Computed values

Crystal & Space group & Theory & S-wave velocity of the polycrystalline material [km s⁻¹] & Debye temperature from elastic wave velocities [K] \\
\hline
FeCo₄ & I4/mmm, No. 139 & DFT (PBE) & 3.120 & 466.4 \\
Ga2In2As3Sb & Pmm2 & PET-OMAD-S (machine-learned potential) & 2.181 & 242.0 \\
FePtNi₆ & Fm3̄m, No. 225 & PET-OMat-S (machine-learned potential) & 2.943 & 431.4 \\
NaLi2Ga3S3Se3 & P31m & DFT (PBE) & 2.291 & 284.6 \\
Na₄PdPtAs₄ & C2/m, No. 12 & PET-OMat-S (machine-learned potential) & 1.567 & 183.6 \\
AlIn₂GaP₄ & Pm, No. 6 & PET-MAD-S 1.6 (machine-learned potential) & 3.076 & 358.9 \\
TiNbAl6 & Cmmm & PET-OMAD-S (machine-learned potential) & 4.673 & 612.9 \\
Ni₃AgIn₈ & P422, No. 89 & SevenNet-0 (machine-learned potential) & 1.056 & 130.8 \\
InAl₃As₂Sb₂ & Pmm2, No. 25 & DFT (PBE) & 2.636 & 286.7 \\
NaLi3Ta2Nb2O12 & Cm & SevenNet-0+D3(BJ) (machine-learned potential) & 1.890 & 259.1 \\
ordered Si₀.₈₇₅Ge₀.₁₂₅ & P4̄3m, No. 215 & PET-MAD-S 1.6 (machine-learned potential) & 4.451 & 537.1 \\
Ti₂GeO₆ & C2, No. 5 & SevenNet-0 (machine-learned potential) & 2.497 & 309.1 \\
MgCdIn₄O₈ & F4̄3m, No. 216 & DFT (PBEsol) & 2.818 & 396.9 \\
Co₂Ni₂HfZrSi₄ & C222, No. 21 & MACE-MPA-0 (machine-learned potential) & 3.455 & 480.1 \\
ZrSnHf₄O₁₂ & I222, No. 23 & SevenNet-l3i5 (machine-learned potential) & 1.675 & 192.9 \\
CsRbK₂Se₆ & Cm, No. 8 & PET-OMat-S+D3(BJ) (machine-learned potential) & 1.496 & 155.6 \\
MgCdSeS & Cm & PET-OMAD-S (machine-learned potential) & 1.929 & 220.3 \\
Hf₂TiVO₈ & P1̄, No. 2 & SevenNet-l3i5 (machine-learned potential) & 3.596 & 529.6 \\
Y3Ni2PdAl3 & P-6 & MACE-MPA-0 (machine-learned potential) & 2.585 & 321.3 \\
Li8SrCaB4O12 & P2/m & MACE-MPA-0+D3(BJ) (machine-learned potential) & 3.589 & 549.6 \\
ScInGa₂Al₂N₆ & Cm, No. 8 & PET-OMat-S (machine-learned potential) & 4.008 & 573.1 \\
Hg₃ZnSe₂TeS & Pm, No. 6 & PET-MAD-S 1.6 (machine-learned potential) & 1.457 & 160.1 \\
Sr₄Hf₃NbO₁₂ & P1̄, No. 2 & SevenNet-0 (machine-learned potential) & 3.085 & 427.6 \\
InGa₃PBiSb₂ & Cm, No. 8 & PET-OMAD-S (machine-learned potential) & 1.964 & 214.3 \\